First-principles data

* Bi$_{2}$Sb$_{2}$Se$_{3}$Te$_{3}$, Sb$_{\mathrm{Te}}$ (q = 0) (6-fold site) in a sheet, 20-atom supercell, referenced to the pure elements: LAK (remark: doubtful: it includes the strain energy of another functional's geometry) formation enthalpy 1.20 eV
* Mg$_{4}$Au$_{3}$Cu in R$\bar{3}$m, Mg$_{\mathrm{Cu}}$ (q = 0), 32-atom supercell, referenced to the pure elements: hybrid DFT (HSE06) (remark: doubtful: it includes the strain energy of another functional's geometry) formation enthalpy 0.13 eV
* La$_{2}$MnPt$_{3}$As$_{4}$ in P$\bar{4}$m2, v$_{\mathrm{As}}$ (q = 0) (site 3 of 3), 30-atom supercell, referenced to the pure elements: hybrid DFT (HSE06) (remark: not the ground state; doubtful: it includes the strain energy of another functional's geometry) formation enthalpy 2.57 eV
* Rb$_{5}$NaO$_{2}$Te in P4/mmm, v$_{\mathrm{Rb}}$ (q = 0) (12-fold site), 36-atom supercell, referenced to the pure elements: hybrid DFT (HSE06) (remark: doubtful: it includes the strain energy of another functional's geometry) formation enthalpy 2.12 eV